Computed values

Crystal, Symmetry, Method, Reuss bulk modulus at 300 K by PBEsol [GPa]
calcite LuBO3, -, "PBEsol, Reuss's bound at 300 K", 145.7
Mg4B6O12Te, I-43m, "PBEsol, Reuss's bound at 300 K", 160.6